We ran r²SCAN on a neutral zirconium-site vacancy (site 1 of 2) in monoclinic Zr$_{2}$TaWC$_{4}$ (space group P2/m) (32-atom supercell) and found that its density of states within about 0.4 eV of the Fermi energy is 0.267 states/eV per atom.
When Br substituting for Te (next to 2 Cu and 2 Zr) in Cu2ZrTe3 (space group C2/m) (1 in 12) is calculated with GGA-PBEsol (remark: doubtful: it relaxed to a cell whose proportions differ from the given one's by over 8%), the density of states within about 0.4 eV of the Fermi energy is 0.261 states/eV per atom.
When the (100) surface of Fe3Al2 (space group Fdd2) (8.6 Å film) is calculated with r²SCAN (remark: doubtful: the cells may differ in a second way, such as a distortion that only some of them made, so their differences needn't come from the stated change), the total magnetic moment per atom is 1.4 μB/atom.
When antimony replacing tin (site 3 of 5) in orthorhombic Sn$_{5}$Ge$_{9}$ (space group Imm2) (sublattice concentration 1/10) is calculated with GGA-PBEsol, the density of states within about 0.4 eV of the Fermi energy is 0.193 states/eV per atom.
When rhombohedral CsRbI$_{2}$Cl$_{12}$ (space group R$\bar{3}$m) is calculated with AM05, the bulk modulus B is 7 GPa.
When a (110)-oriented tetragonal Ru$_{2}$NiCu surface (space group P4/mmm) (t$_{film}$ = 5.4 Å) is calculated with HSE06, the calculated energy band gap is 0.0 eV.
When a (100)-oriented tetragonal YOs$_{2}$Si$_{2}$ surface (space group I4/mmm) (t$_{film}$ = 6.2 Å) is calculated with vdW-DF3-opt1, the calculated energy band gap is 0.0 eV.
As measured, undoped Cu2ZnSiSe4 (orthorhombic, wurtzite-derived, Pmn21) has a band gap of 2.2 eV. When gold replacing copper in wurtzite-stannite Cu$_{2}$ZnSiSe$_{4}$ (sublattice concentration 1/8) is calculated with HSE06, the calculated widest band gap in the vicinity of the Fermi level is 1.554 eV and the calculated energy separation between the highest filled and lowest empty states is 1.554 eV.
When copper replacing niobium in Cu3Au-type NbIr$_{3}$ (sublattice concentration 1/8) is calculated with r²SCAN, the substitution energy is 3.3 eV.
When a neutral Cu interstitial in Cd2Hg2STe3 (space group Pmm2) (32-atom cell, from the pure elements) is calculated with PET-OMat-S+D3(BJ) (machine-learned potential), the ΔE$_{f}$ is 1.0 eV.
We ran LDA on a (11$\bar{2}$0)-oriented trigonal Na$_{2}$SrO$_{2}$ surface (space group P$\bar{3}$m1) (t$_{film}$ = 9.4 Å) and found that its ionisation energy is 3.5 eV.
When an isolated sheet of rhombohedral BiAsSe$_{3}$ (space group R3m) (1-layer-thick film) is calculated with r²SCAN+rVV10, the formation energy is -0.2 eV per atom.
When bismuth replacing sulfur in orthorhombic Rb$_{2}$Pt$_{3}$S$_{4}$ (space group Fmmm) (sublattice concentration 1/16) is calculated with GGA-PBEsol, the substitution energy is 1.9 eV.
When tetragonal ordered Sn$_{0.1}$Si$_{0.9}$ (space group I$\bar{4}$) is calculated with r²SCAN, the a-axis length is 8.762 Å and the unit-cell parameter c is 5.550 Å.
When a (110)-oriented cubic TiV$_{2}$Ru surface (space group F$\bar{4}$3m) (t$_{film}$ = 6.4 Å) is calculated with mTASK, the calculated energy band gap is 0.0 eV.
When the (100) surface of GaAl4Sb5 (space group I-4m2) (8.7 Å film) is calculated with HSE06, the surface energy γ is 0.6 J/m².
We ran PET-OMat-S (machine-learned potential) on Ga substituting for Zn (site 1 of 3) in MgZn3S4 (space group Cm) (1 in 12) and found that its substitution energy is 1.1 eV.
When tungsten replacing titanium (site 2 of 2) in monoclinic Ti$_{3}$SnC (space group C2/m) (sublattice concentration 1/18) is calculated with GAM (remark: doubtful: it includes the strain energy of another functional's geometry), the substitution energy is 1.6 eV.
We ran GGA-PBEsol on bismuth replacing germanium (site 1 of 2) in Fe2P-type Pd$_{2}$Ge (16.7% Bi substitution) and found that its density of states within about 0.4 eV of the Fermi energy is 0.218 states/eV per atom.
When a (10$\bar{1}$0)-oriented hexagonal Ta$_{2}$RuFe$_{3}$ surface (space group P6$_{3}$/mmc) (t$_{film}$ = 8.2 Å) is calculated with HSE06, the electron work function is 4.3 eV.
We ran HSE06 on tetragonal CeScSb (space group I4/mmm) and found that its total magnetic moment per atom is 0.7 μB/atom.
When a (010)-oriented monoclinic In$_{3}$Al$_{2}$P$_{3}$Sb$_{2}$ surface (space group Cm) (t$_{film}$ = 6.3 Å) is calculated with HSE06, the surface energy γ is 0.6 J/m².
We ran HSE06 on tetragonal Pb$_{3}$SnSe$_{4}$ (space group P4/mmm) and found that its calculated energy band gap is 0.2 eV.
We ran r²SCAN+rVV10 on monoclinic MgMnBi$_{2}$S$_{4}$Cl$_{2}$ (space group C2/m) (remark: not the ground state) and found that its largest local spin magnetic moment μ$_{spin}$ is 4.421 μ_B.
When monoclinic ordered Hf$_{0.75}$Zr$_{0.25}$Si$_{2}$ (space group Cm) is calculated with WC (remark: doubtful: it includes the strain energy of another functional's geometry), the formation energy is -0.7 eV per atom.
We ran r²SCAN on tungsten replacing scandium in hexagonal Sc$_{2}$AsSe (space group P6$_{3}$/mmc) (sublattice concentration 1/16) and found that its a-axis length is 3.829 Å, its unit-cell parameter c is 12.80 Å, its average distance from the impurity site to the 6 nearest atoms is 2.691 Å and its per-atom volume change ΔV/V$_{0}$ is -1.423 %.
We ran r²SCAN on tetragonal ScMnRuSi$_{2}$ (space group I$\bar{4}$m2) and found that its transverse elastic wave velocity in the polycrystal is 3.721 km/s and its Debye characteristic temperature from elastic data is 497.3 K.
When V5RuFe4 (space group P4/mmm) is calculated with BLYP, the total magnetic moment per atom is 0.4 μB/atom.
When a (11$\bar{2}$0)-oriented hexagonal La$_{2}$Cu$_{2}$GeSn surface (space group P$\bar{6}$m2) (t$_{film}$ = 6.6 Å) is calculated with PET-MAD-S 1.6 (machine-learned potential), the surface energy γ is 1.3 J/m².
We ran GGA-PBEsol on a (001)-oriented monoclinic Y$_{2}$Hf$_{2}$N$_{3}$ surface (space group C2/m) (t$_{film}$ = 10.9 Å) and found that its density of states within about 0.2 eV of the Fermi energy is 0.534 states/eV per atom.
We ran r²SCAN+SOC on a neutral Al vacancy (8-fold site) in Y2Pt4NiAl3 (space group P-4m2) (30-atom cell) and found that its density of states within about 0.4 eV of the Fermi energy is 0.530 states/eV per atom.
We ran r²SCAN+D3(BJ) on germanium replacing antimony in tetradymite-type Sb$_{2}$SeTe$_{2}$ (space group R$\bar{3}$m) (sublattice concentration 1/14) and found that its substitution energy is 0.4 eV.